Simulation summary

hydroxylated monoclinic ZrO₂(1̄11) surface (4.5 bridging OH/nm²), C atom (bonded to 2 H, O and C) of intact adsorbed BuOH, 0.75 nm⁻² coverage / r2SCAN on r2SCAN+rVV10 geometries (remark: a bond of the surface opens) / C Bader charge (ground state) 0.49 e / net Bader charge of the core-ionized carbon atom, core-hole charge included -0.57 e / screening electrons gained by the adsorbate with the core hole (Bader count, which overstates charge transfer) 0.16
uncoated rutile-phase TiO₂(110), ordered monolayer of the amine C4H11N (R-NH2 → RNH2*, R = butyl) / rev-vdW-DF2 (remark: not checked against measurements; sensitive to the slab's thickness; a small difference, which magnifies errors; at one density or more, not every molecule is bonded to the surface) / ΔE_rxn per additional molecule for a coverage change from 3.49 to 5.23 nm⁻² (exothermic if negative) -0.7 eV
Pd₂Si (space group P6̄2m, hexagonal), vacancy-mediated migration of Ag, replacing palladium, with a palladium-site vacancy as its partner / PBEsol on r2SCAN geometries (remark: not checked against measurements) / solute–vacancy binding energy (positive = attractive) 0.06 eV
gaseous AsMe2(NEt2), name: (diethylamino)dimethylarsine / binary-encounter-Bethe (BEB) theory on G0W0 levels//ωB97X-D3(BJ) (remark: not checked against measurements) / ionization rate constant K_iz for Maxwellian electrons at T_e = 2 eV 8.8e-16 m³/s / ionization rate constant K_iz for Maxwellian electrons at T_e = 3 eV 6.2e-15 m³/s / ionization rate constant K_iz for Maxwellian electrons at T_e = 5 eV 3.7e-14 m³/s / ionization rate constant K_iz for Maxwellian electrons at T_e = 10 eV 1.8e-13 m³/s
reaction Ir(MeCp)(cod)* → Ir(cyclo[C(CH2)CHCHCHCH])(cod)* + H* on Ir(111) precovered with 7.4 O per nm², 1.61 nm² cell, cod: 1,5-cyclooctadiene / r2SCAN+rVV10//rev-vdW-DF2 (remark: the same calculation in rev-vdW-DF2 missed its lab check on clean surfaces' barriers; includes a transfer of charge that depends on the cell, and is probably overstated) / forward activation barrier from the adsorbed reactant 0.86 eV
hydroxylated m-HfO₂(001) with 7.6 bridging OH/nm², band of the antisymmetric Mo-O stretch of O bonded to two Hf and Mo (mixed with the symmetric Hf-O stretch of O bonded to two Hf and Mo; the lower in wavenumber of 2 such; one mode per cell) at the reacting site after the step O-H* + O-MoO2Cl* → (O)2MoO2* + HCl (earlier: MoO2Cl2 binds at O-H and loses Cl as HCl), 1.1 nm² surface cell / r2SCAN+rVV10 (remark: the product may have lower forms) / average length of the stretching bonds 1.981 angstrom / interatomic force constant along the bond axis, from the Cartesian Hessian 9.7 eV/Å²
TiO₂-terminated tetragonal SrTiO₃(001), initially bare, with 2.5 O per nm² each replaced by 2 Cl, removal of one surface atom as TiCl4(g), 1.21 nm² supercell / HSE06//r2SCAN+rVV10 (remark: not checked against measurements; an upper bound) / removal energy of the most easily removed site found, with surface species providing any ligands 4.07 eV
(111) face of bare aluminum, ordered monolayer of the phosphonic acid C11H23O3P (R-PO(OH)2 → RPO3H* + ½ H2, R = undec-10-enyl), 3.63 × 10¹⁴ molecules/cm², 1 per cell / BEEF-vdW on rev-vdW-DF2 geometries (remark: not checked against measurements) / Φ_bare 4.29 eV
amorphous ternary oxide containing indium and zinc in a mole ratio of 1 to 1, In atom (with a share of the trapped electrons; neighbours O at 2.19, 2.23, 2.25, 2.36 and 2.62 Å; nearest metal Zn at 2.95 Å; 1.92 Å from the defect) at an O vacancy (charge 0; the missing O was bonded to 1 In and 3 Zn; nearest metals In at 1.9 Å, Zn at 2.0 Å, Zn at 2.3 Å, Zn at 2.4 Å and In at 2.9 Å) / LAK on r2SCAN geometries (remark: such values missed their lab check, which had only other elements; a learned potential made the glass; it may ionize in a larger cell) / ¹¹⁵In quadrupolar coupling constant C_Q -116 MHz / asymmetry parameter of the nuclear quadrupole interaction 0.68
Cu 2-mer on clean Si(100) reconstructed p(2×2) with buckled dimers, most favorable adsorption geometry found, cluster unreacted with the surface / rev-vdW-DF2 (remark: the same calculation in r2SCAN+rVV10 missed its lab check; may include a change of the surface itself; an atom lies within the surface; includes the cost of raising sunken adatoms to the surface; the intact adatom is only metastable) / E_b/n relative to isolated adatoms (positive = attractive) 0.05 eV / energy required to detach a single atom from the cluster onto the bare surface as an isolated adatom 0.10 eV
cubic BN, nearest-neighbor C(N)–Va(N) pair, charge 0, Cs symmetry, atom: the defect's C, with 4 B as neighbours / PBEsol at r2SCAN's lattice / Einstein frequency along the stiffest axis (all other atoms fixed) 1041 cm^-1
PbZrO3 (space group Pbam), Na on Pb's site, on the 4h site with 8 O neighbours at a mean 2.73 Å, in the growth that favours it most, with chemical potentials relative to the elements of -2.26 eV for Na and -1.39 eV for Pb / r2SCAN with HSE06 band edges (remark: not checked against measurements) / formation energy in the -1 charge state with the Fermi level at the valence band maximum 1.60 eV / defect formation energy E^f for a mid-gap Fermi level -0.33 eV